First-principles data

## MgV3O7 (space group No. 62)
r2SCAN+U shifted to the HSE06 gap results
refractive index na at 589 nm: 2.15
refractive index along the b axis at 589 nm: 1.99
n (E ∥ c, λ = 589 nm): 1.93

## LiAgGaBr5 (space group C2/c)
r2SCAN+rVV10 results
heat of formation: -1.0 eV atom⁻¹

## FeRhCu (space group No. 129)
DFT-r2SCAN results
remark: metallic, and in good metals electrons carry most of the heat
ratio of bulk modulus to shear modulus: 2.58
longitudinal speed of sound: 5.47 km/s
shear-wave speed cs: 2.76 km/s
average acoustic velocity: 3.10 km/s
Debye characteristic temperature: 396 K
minimum lattice thermal conductivity: 1.1 W/m-K

## ScNbFe2 (space group Fm-3m)
DFT-r2SCAN results
unscreened Drude ħω_p: 3.33 eV
energy of the lowest plasmon mode: 11.15 eV
solar absorptivity of the opaque material: 40 %
luminous transmittance of a 10 nm thick film: 18 %
avg. Im ε_inter for λ from 800 to 2500 nm: 44

## Li5CmO5 (space group No. 12)
DFT-r2SCAN results
total magnetic moment: 5 μB per formula unit
saturation magnetization: 0.49 T
spin polarization of the density of states at the Fermi level: 100 %

## La2InO2 (space group I4/mmm)
DFT-r2SCAN results
per-atom electron population of the occupied La(5d) states: 1.3
centroid of the occupied La 5d PDOS (E_VBM = 0): -4.16 eV
per-atom electron population of the occupied La(4f) states: 0.2
centroid of the occupied La 4f PDOS (E_VBM = 0): -3.57 eV
per-atom electron population of the occupied In(5s) states: 1.5
centroid of the occupied In 5s PDOS (E_VBM = 0): -4.89 eV

## Cs2KBi2Br9 (space group No. 164)
r2SCAN+rVV10 results
ΔE_hull: 28 meV atom⁻¹
E_coh: 2.87 eV atom⁻¹
density: 4.58 g/cm^3
ΔHf (incl. SOC): -1.324 eV atom⁻¹

## SrGaAl3 (space group No. 107)
DFT-r2SCAN results
theoretical bandgap: 0.0 eV

## Y3GeOS (space group P21/m)
DFT-r2SCAN results
average QTAIM atomic volume of Y: 17.6 Å3
average QTAIM atomic volume of Ge: 39.2 Å3
average QTAIM atomic volume of O: 13.7 Å3
average QTAIM atomic volume of S: 29.4 Å3

## PdSe2 (space group No. 58)
DFT-r2SCAN results
unscreened Drude ħω_p: 4.50 eV
minimum unscreened ħω_p over polarizations: 4.13 eV
energy of the lowest plasmon mode: 19.08 eV
Q_LSP (−ε′/ε″) at 633 nm: 0.14
solar absorptivity of the opaque material: 46 %
luminous transmittance of a 10 nm thick film: 37 %

## GeTa(PO4)3 (space group No. 161)
DFT-r2SCAN results
ΔE_hull: 0.0 meV atom⁻¹
E_coh: 5.75 eV atom⁻¹
density: 3.98 g/cm^3
ΔHf (incl. SOC): -2.445 eV atom⁻¹

## Tl2PbS2 (space group No. 164)
r2SCAN+rVV10 results
interband transition threshold: 1.16 eV
solar absorptivity of the opaque material: 61 %
luminous transmittance of a 10 nm thick film: 30 %
hyperbolic bandwidth: 0.00 eV
avg. Im ε_inter for λ from 800 to 2500 nm: 1.3